First-principles data

B2CdF10Xe (space group P2_1/c, no. 14) / r2SCAN+rVV10 / dE_g/dP: -31.4 meV/GPa / calculated bandgap volume deformation potential αV: 0.77 eV / calculated direct-gap volume deformation potential aV: 0.79 eV / inverse volume compressibility: 24.7 GPa
Cs2GeP2 (space group Ibam) / r2SCAN+rVV10 / dE_g/dP: -24.4 meV/GPa / calculated bandgap volume deformation potential αV: 0.52 eV / calculated direct-gap volume deformation potential aV: 0.31 eV / inverse volume compressibility: 21.5 GPa
HInO2 (space group Pnnm, no. 58) / r²SCAN / dE_g/dP: 41.3 meV/GPa / calculated bandgap volume deformation potential αV: -7.26 eV / calculated direct-gap volume deformation potential aV: -7.26 eV / inverse volume compressibility: 176 GPa
In2CrF6 (space group P-1) / r2SCAN+U / dE_g/dP: -5.5 meV/GPa / calculated bandgap volume deformation potential αV: 0.25 eV / calculated direct-gap volume deformation potential aV: 0.11 eV / d(log moment)/d(log volume): 0.03 / inverse volume compressibility: 45.9 GPa
tetrapotassium cadmium hexachloride (K4CdCl6) (space group R-3c, no. 167) / r2SCAN+rVV10 / dE_g/dP: 84.3 meV/GPa / calculated bandgap volume deformation potential αV: -1.81 eV / calculated direct-gap volume deformation potential aV: -1.96 eV / inverse volume compressibility: 21.5 GPa
B2Ba2CoO6 (space group C2/m, no. 12) / r2SCAN+U / dE_g/dP: 16.7 meV/GPa / calculated bandgap volume deformation potential αV: -1.29 eV / calculated direct-gap volume deformation potential aV: -1.33 eV / d(log moment)/d(log volume): -0.03 / inverse volume compressibility: 77.0 GPa
B2BiO6Y (space group R-3, no. 148) / r²SCAN / dE_g/dP: 26.3 meV/GPa / calculated bandgap volume deformation potential αV: -3.51 eV / calculated direct-gap volume deformation potential aV: -3.58 eV / inverse volume compressibility: 134 GPa
BiGa2BO6 (space group C2/c) / r²SCAN / dE_g/dP: -4.0 meV/GPa / calculated bandgap volume deformation potential αV: 0.49 eV / calculated direct-gap volume deformation potential aV: 0.15 eV / inverse volume compressibility: 120 GPa